Calculated properties

ZnTe was studied in r²SCAN, where its hole effective mass (harmonic mean over directions) equals 0.226 m₀. When it is measured, the hole mass is 0.65 m_e (zincblende, 300 K).

Pb₃O₄ [Pbam, No. 55] (-0.5% (001) biaxial strain) was studied in r²SCAN, where its hole effective mass (harmonic mean over directions) equals 0.521 m₀, its strain energy per atom equals 0.226 meV per atom and its mean biaxial stress (tension positive) equals -0.429 GPa.

SnHg₃S₄ [P4̄3m, No. 215] (+1% (001) biaxial strain) was studied in DFT-LDA (remark: doubtful: the gap is so narrow that the bands may be inverted), where its hole effective mass (harmonic mean over directions) equals 0.994 m₀.

C₃₁H₁₉N₃ [Cc, No. 9] (1.5 GPa) was studied in rVV10, where its hole effective mass (harmonic mean over directions) equals 2.735 m₀.

C₁₈H₈B₂N₄O₄ [P1̄, No. 2] (3 GPa) was studied in DFT-LDA (remark: doubtful: the gap is so narrow that the bands may be inverted), where its hole effective mass (harmonic mean over directions) equals 0.855 m₀.

C10H14O4Pt [P-1] (+1% biaxial strain in the (001) plane) was studied in r2SCAN+rVV10 (remark: doubtful), where its hole effective mass (harmonic mean over directions) equals 2.383 m₀.

BaSr₂Mg₃O₆ [C2, No. 5] (+3% [100]/[010] shear strain) was studied in EV93, where its hole effective mass (harmonic mean over directions) equals 3.026 m₀.

Al₂SeS [R3m, No. 160] was studied in r2SCAN+rVV10, where its hole effective mass (harmonic mean over directions) equals 0.584 m₀.

Within r²SCAN, hexagonal Ge₂Bi₂Te₅ ((0001)-plane biaxial strain: -2.4%, cell clamped out of plane) is found to have a hole effective mass (harmonic mean over directions) of 0.077 m₀.

Within DFT-LDA, C₄MnNS₅ [C2/c, No. 15] (1 GPa) is found to have a hole effective mass (harmonic mean over directions) of 1.393 m₀.

MgC₂ [P4₂/mnm, No. 136] (-1.5% (100) biaxial strain) was studied in GGA-PBEsol, where its hole effective mass (harmonic mean over directions) equals 1.404 m₀, its strain energy per atom equals 1.391 meV per atom and its mean biaxial stress (tension positive) equals -1.049 GPa.

AsCl₅ [P6₃/mmc, No. 194] was studied in r²SCAN (remark: doubtful), where its hole effective mass (harmonic mean over directions) equals 4.393 m₀.

CdAuF5 [P-1] (-2.25% biaxial strain in the (001) plane) was studied in r²SCAN, where its hole effective mass (harmonic mean over directions) equals 1.875 m₀, its strain energy per atom equals 3.870 meV per atom and its mean biaxial stress (tension positive) equals -1.783 GPa.

Within GLLB-SC, C4H10 [P21/c] (remark: doubtful) is found to have a hole effective mass (harmonic mean over directions) of 4.032 m₀.

NaSbO3 [Cmcm] (-2% uniaxial strain along [010]) was studied in LAK, where its hole effective mass (harmonic mean over directions) equals 1.413 m₀.

Within TASK, CBrAs [R3m] (-1.5% biaxial strain in the (0001) plane) is found to have a hole effective mass (harmonic mean over directions) of 1.573 m₀.

Within r²SCAN, Ca₂OPo [P4/nmm, No. 129] (remark: doubtful) is found to have a hole effective mass (harmonic mean over directions) of 0.642 m₀.

CTe₂ [Pbcn, No. 60] was studied in rev-vdW-DF2 (remark: doubtful), where its hole effective mass (harmonic mean over directions) equals 0.320 m₀.

Al₇As₄Sb₃ [R3, No. 146] was studied in rVV10, where its hole effective mass (harmonic mean over directions) equals 0.183 m₀.

Within AM05, CuCdGaS3 [Cc] (P1 order with 71% unlike pairs) (remark: doubtful) is found to have a hole effective mass (harmonic mean over directions) of 0.327 m₀.

Within optB88-vdW, Sc₂Bi₂Sb₂Se₉ [Cm, No. 8] is found to have a hole effective mass (harmonic mean over directions) of 0.368 m₀.

Within rev-vdW-DF2, Ge4Se3Te [Pm] is found to have a hole effective mass (harmonic mean over directions) of 0.342 m₀.

Zn3STe2 [Imm2] was studied in EV93 (remark: doubtful), where its hole effective mass (harmonic mean over directions) equals 0.294 m₀.

Ba₂Sc₂O₅ [C2/m, No. 12] was studied in DFT-LDA (remark: doubtful), where its hole effective mass (harmonic mean over directions) equals 2.181 m₀.